DFT results

formula & case & method & remark & E$_{seg}$ (best site, relative to the matching site in bulk CuAl$_{2}$, negative if bound) [eV] \\
\hline
Zn substituting for Al at the (112)[1$\bar{1}$0] symmetric tilt grain boundary in θ-CuAl$_{2}$ & 1.21 solutes per nm² of boundary & RPBE & not checked against measurements; may include another fault beside the boundary; a lower structure may exist & -0.27 \\